DFT results

With PBEsol (partly with r2SCAN force constants) + T-matrix and Boltzmann transport, we obtain for P on Si's site in beta-Si3N4 in P63/m (charge -1, P relaxed off the site, like an interstitial beside a vacancy, no free-carrier scattering, averaged over directions) (remark: the same calculation in r2SCAN missed its lab check on dopants that give free carriers; the defect's scattering is probably a little low; this method makes the pure crystal's conductivity far too high) a lattice thermal conductivity at 300 K (1e17 defects/cm³) of 163 W/(m K), a lattice thermal conductivity at 300 K (1e18 defects/cm³) of 161 W/(m K), a lattice thermal conductivity at 300 K (1e19 defects/cm³) of 146 W/(m K), a lattice thermal conductivity at 300 K (1e20 defects/cm³) of 92.3 W/(m K) and a lattice thermal conductivity at 300 K (1e21 defects/cm³) of 37.0 W/(m K).
Calculations on a free-standing (110) film of 8 cation layers cut from cubic (fluorite, Fm-3m) CeO2 (in-plane lattice relaxed, with areas as cut, bare) with r2SCAN+rVV10 (remark: the same calculation in HSE06 missed its lab check; the k-mesh can miss a band edge) yield an ionisation energy (from the bulk band edge, mean of both faces) of 5.53 eV.
With DFT (PBEsol), we obtain for Ge-substituted wurtzite Al0.75Sc0.25N (cation-site fraction 12.5%) with compensating cation vacancies (cation-site fraction 4.17%) (0 GPa, Al28Sc12Ge6N48 quasirandom supercell, single configuration) a static permittivity perpendicular to c (at fixed strain) of 10.11 and a static permittivity along c (at fixed strain) of 15.27.
Calculations on In interstitial in hydrogenated amorphous silicon (a-Si:H, 10 at.% H) (charge state +1, averaged over the lowest-energy site in each cell) with r2SCAN meta-GGA (remark: this method missed its lab check; a learned potential made the glass) yield a distance from In to its nearest atom of 2.71 Å.
With HSE06 hybrid DFT, we obtain for C in an interstitial position (C_i) in monoclinic ZrO2 (minimum-energy configuration at every charge state) (remark: not checked against measurements) a lowest principal value of the elastic dipole (positive if it expands the crystal) (charge +4, Fermi level at the valence band top) of 9.3 eV, a middle principal value of the elastic dipole (positive if it expands the crystal) (charge +4, Fermi level at the valence band top) of 13.0 eV and a highest principal value of the elastic dipole (positive if it expands the crystal) (charge +4, Fermi level at the valence band top) of 28.2 eV.
Calculations on shear displacement of 1/6[11-2] across the (111) slip plane in cubic Au in Fm-3m (2% biaxial compressive strain in the plane) with RPBE on r2SCAN geometries (remark: not checked against measurements) yield a unstable stacking fault energy (relaxed only along the normal) of 34.0 mJ/m² and a fault energy after the whole slip (relaxed only along the normal) of 8.2 mJ/m².
Calculations on the asymmetric 71° grain boundary (0 -1 1)/(2 -3 1) in δ-Ni2Si with RPBE (remark: not checked against measurements) yield a grain boundary energy of 0.52 J/m².
With r2SCAN+rVV10, we obtain for one N2 molecule in a-SiO2 with OH:Si = 1:6 (Si36O75H6 cell) (diffusion bottleneck in one simulation cell, ring of 7 Si + 7 O, center 2.06 Å from the nearest unperturbed host atom, closest contact d(N–H) = 2.26 Å) (remark: not checked against measurements; the glass is a bond-switching model) a barrier to permeation (highest point of the easiest path through the glass, relative to the free gas) of 1.42 eV, a barrier to diffusion (highest point of the easiest path through the glass, relative to the lowest site) of 1.72 eV and a zero-point correction to the barrier to permeation of 0.06 eV.
Calculations on Mo-site Ta impurity at the mixed dislocation (b = 1/2⟨111⟩, character angle 71°) in cubic Mo in Im-3m (slip vector 1/2⟨111⟩ on (110), line sense along ⟨111⟩, one defect per 8.1 Å of dislocation length) with DFT (PBEsol) (remark: the same calculation in r2SCAN missed its lab check in other metals) yield a binding energy to the dislocation (positive if they attract) of 0.17 eV.
With HSE06 (relaxed in HSE06), we obtain for V_O defect in amorphous In-Zn oxide, In/Zn = 5/1 (174-atom supercell, sample 3) (remark: a learned potential made the glass; not checked against measurements; the RPA puts such levels lower in energy; corrected for the glass's own relaxation) a transition level below conduction band (+2/0, between each charge's most stable site) of -0.59 eV.
Calculations on the gas-phase ligand exchange ScCl3 + AlH3 → ScHCl2 + AlH2Cl with collision-limit rate theory on CCSD(T)//ωB97X-D3(BJ) (remark: not checked against measurements; no saddle was found, and the real rate may be far lower; the pair may be trapped as a complex) yield a log10 of an upper bound on the rate constant in cm³ molecule⁻¹ s⁻¹ (100 °C, high-pressure limit) of -16.5, a log10 of an upper bound on the rate constant in cm³ molecule⁻¹ s⁻¹ (200 °C, high-pressure limit) of -14.6, a log10 of an upper bound on the rate constant in cm³ molecule⁻¹ s⁻¹ (300 °C, high-pressure limit) of -13.4 and a log10 of an upper bound on the rate constant in cm³ molecule⁻¹ s⁻¹ (400 °C, high-pressure limit) of -12.5.
With ωB97M-V//r2SCAN+rVV10, we obtain for GeCl4 on clean anatase TiO2(101) (molecular adsorption, coverage 0.86 nm⁻²) (remark: not checked against measurements; at best metastable, as a reacted form is lower in r2SCAN+rVV10) an adsorption energy (negative if bound) of -0.76 eV.
Calculations on Si_Ga in free-standing monolayer GaSe with dielectric-dependent range-separated hybrid r2SCAN (remark: such values missed their lab check) yield a transition level above valence band (+1/-1) of 2.58 eV, a transition level below conduction band (+1/-1) of 1.16 eV and a transition level relative to the vacuum level (+1/-1) of -4.21 eV.
Calculations on an O atom (bonded to 2 Ga and 1 Zn; 3.09 Å from the defect) at an O vacancy (charge +2; the missing O was bonded to 1 In and 3 Ga; nearest metals Ga at 2.2 Å, In at 2.3 Å, Ga at 2.5 Å, Ga at 2.6 Å and Ga at 3.0 Å) in In-Ga-Zn oxide (amorphous, 1:3:2 metal atomic ratio) with r2SCAN meta-GGA (remark: such values missed their lab check; a learned potential made the glass) yield a quadrupole coupling C_Q of ¹⁷O of 5.62 MHz and a field-gradient asymmetry η of 0.63.
With optB88-vdW//rev-vdW-DF2, we obtain for SiH3SiH2SiH2 adsorbate on NbSi2(10-12), Si-terminated (remark: the same calculation in rev-vdW-DF2 missed its lab check; some starts fell apart, so it may be short-lived) a formation energy (against SiH4(g) and H2(g)) of -1.41 eV.
Calculations on a Zn atom (bonded to 5 O at 1.94 to 2.20 Å) in In-Ga-Zn oxide (amorphous, 1:3:6 metal atomic ratio) (quenched, defect-free, sample ID 2) with HSE06 on r2SCAN geometries (remark: such values missed their lab check; a learned potential made the glass; the sign means little, as η is near 1) yield a quadrupole coupling C_Q of ⁶⁷Zn of -9.0 MHz.